Simulation summary

α-Al2O3
functional: HSE
calculated smallest valence-to-conduction band separation at the same k-point: 8.16 eV
density ρ: 4.00 g/cm3
energy relative to competing phases: -342 meV atom⁻¹
observed: band gap = 9.0 eV (sapphire, 300 K), density = 3.99 g/cm³ (hexagonal, 298 K)

cubic NbFeSb (space group F-43m)
functional: r²SCAN
shear modulus of elasticity: 89 GPa
elastic modulus: 229 GPa

BiMoO4 (space group Cmcm)
functional: r²SCAN
incompressibility: 135 GPa

monoclinic SrPd2Bi2 (space group P21/m)
functional: r²SCAN
density ρ: 9.33 g/cm3
energy relative to competing phases: -21 meV atom⁻¹
cohesion energy: 3.54 eV/atom
electronic DOS g(EF): 0.42 per eV per atom

cubic Sr4H7 (space group P-43m)
functional: r²SCAN
calculated VBM–CBM gap: 0.00 eV

CaSb2Te4 (space group R-3m), pair: Ca Sb
functional: PET-MAD, in a cluster expansion on structures that the potential relaxed and DFT didn't
chemical ordering energy from a cluster expansion fitted to a machine-learning potential: 9 meV atom⁻¹

hexagonal BaTaO3 (space group P63/mmc)
functional: r²SCAN
incompressibility: 137 GPa

cubic NaPF6 (space group Fm-3m)
functional: r2SCAN+rVV10
incompressibility: 30 GPa